Ba2ZnGe2O7 (space group P-421m) by PBEsol => formation energy per atom -2.27 eV/atom
Bi₂Sb₂Se₃TeS₂ (space group Cm, no. 8) by PBE+D3(BJ) => formation energy per atom -0.29 eV/atom
rock salt LiI by PET-OMAD-S (machine-learned potential) => formation energy per atom -1.34 eV/atom [experiment: formation enthalpy = -271.1 kJ/mol (NaCl type, 298 K)]
Ga₂TeSe (space group Cm, no. 8), 2D form, 1 layer by PET-OMat-S+D3(BJ) (machine-learned potential) => formation energy per atom -0.35 eV/atom
Ni8Al4Bi3Sb (space group Cm) by PET-OMat-S (machine-learned potential) => formation energy per atom -0.20 eV/atom
CsTiBr₃ (space group P6₃/mmc, no. 194) by LDA (remark: doubtful: it includes the strain energy of another functional's geometry) => formation energy per atom -1.71 eV/atom
Ni₃AgAl₆ (space group P3̄m1, no. 164) by MACE-MPA-0 (machine-learned potential) => formation energy per atom -0.42 eV/atom
rutile MgF₂ by rVV10 (remark: doubtful: it includes the strain energy of another functional's geometry) => formation energy per atom -3.74 eV/atom [experiment: formation enthalpy = -1124.2 kJ/mol, or -3.8839 eV/atom (298 K)]